First-principles data

At the PBEsol ΔSCF on r2SCAN+rVV10 geometries level, an O atom (in C2H6InO3; bonded to H and O; donating an H bond to O) of the adsorbed product of the step O-InMe2* + O3 → O-InMe(CH2-OOOH)* (earlier: InMe3 binds at O-H and loses Me as CH4) on hydroxylated (111)-oriented slab of bixbyite In$_{2}$O$_{3}$ with 3.4 bridged OH groups per nm² (coverage 0.56 per nm²) (remark: not checked against measurements; the product may have lower forms; less sure, as electrons probably drifted into a level that the hole pulls down) shows a core-level O 1s binding-energy shift (relative to O bonded to O in gaseous O3) of -4.32 eV.
According to LAK on r2SCAN geometries, an O atom (bonded to 2 In, 1 Ga and 1 Zn; 3.66 Å from the defect) at an O vacancy holding one H (charge -1; as H on metal; the missing O was bonded to 2 In, 1 Ga and 1 Zn; nearest metals Zn at 2.0 Å, In at 2.2 Å, In at 2.3 Å, Ga at 2.5 Å and Ga at 3.3 Å) in a-InGaZnO (In:Ga:Zn = 4:1:1) (remark: such values missed their lab check; a learned potential made the glass; it may ionize in a larger cell; metals trap two of the electrons, and in HSE06 such forms are almost never as stable as charge +1) has a quadrupole coupling C_Q of ¹⁷O of -1.80 MHz.